Simulation summary

PBEsol predicts that Fe<sub>5</sub>Pt<sub>4</sub>Ni (space group #47) (+2.4% biaxial strain in the (001) plane) has a density of states within about 0.2 eV of the Fermi level of 0.677 states/eV per atom, a spin polarisation near the Fermi level of -38.81 %, a largest spin moment on one atom of 2.933 μB, an energy relative to the unstrained cell of 20.78 meV/atom and a mean in-plane stress, positive in tension of 10.21 GPa.
r2SCAN gives Rb2LiCdF6 (space group Fm-3m) (+0.5% biaxial strain in the (001) plane) a density of states within about 0.2 eV of the Fermi level of 0.732 states/eV per atom, an energy relative to the unstrained cell of 0.055 meV/atom and a mean in-plane stress, positive in tension of 0.364 GPa.
LAK gives Hf<sub>3</sub>Pb (space group #63) a density of states within about 0.2 eV of the Fermi level of 0.700 states/eV per atom.
PBEsol predicts that CoAu<sub>6</sub> (space group #166) has a density of states within about 0.2 eV of the Fermi level of 0.595 states/eV per atom, a spin polarisation near the Fermi level of -52.44 % and a largest spin moment on one atom of 1.814 μB.
v2-sregTM gives Na2LiVH6 (space group Fm-3m) a density of states within about 0.2 eV of the Fermi level of 0.671 states/eV per atom, a spin polarisation near the Fermi level of 100 % and a largest spin moment on one atom of 1.698 μB.
HSE06 gives Hf<sub>3</sub>Rh<sub>2</sub>AuAl<sub>3</sub> (space group #189) a density of states within about 0.2 eV of the Fermi level of 0.136 states/eV per atom.
BLYP gives Co<sub>2</sub>PtAl<sub>4</sub> (space group #44) a density of states within about 0.2 eV of the Fermi level of 0.473 states/eV per atom.
PBEsol predicts that Fe<sub>2</sub>CoNi (space group #123) (on the lattice of Fe2NiPt) has a density of states within about 0.2 eV of the Fermi level of 1.100 states/eV per atom, a mean Fermi velocity of 3.202 10⁵ m/s, a spin polarisation near the Fermi level of -67.89 %, a shear modulus (Hill average) of 48.85 GPa, a Young's modulus (Hill average) of 128.1 GPa and an elastic constant C11 of 141.5 GPa.
PBEsol predicts that Sr<sub>3</sub>BiO<sub>6</sub> (space group #148) (-1% uniaxial strain along [0001]) (remark: doubtful: the average over energy may be far from the value at the Fermi level itself, and can even change the other way) has a density of states within about 0.2 eV of the Fermi level of 1.165 states/eV per atom.
rMS-RPBEl predicts that YBi (space group Pm-3m) (on the lattice of ScBi) has a density of states within about 0.2 eV of the Fermi level of 1.062 states/eV per atom.
HSE06 predicts that HgInSb (space group #12) has a density of states within about 0.2 eV of the Fermi level of 0.292 states/eV per atom.
HSE06 predicts that TiCoCuAl (space group #216) has a density of states within about 0.2 eV of the Fermi level of 0.692 states/eV per atom, a mean Fermi velocity of 3.316 10⁵ m/s, a shear modulus (Hill average) of 62.85 GPa, a Young's modulus (Hill average) of 168.1 GPa, an elastic constant C11 of 213.9 GPa and an elastic constant C12 of 151.7 GPa.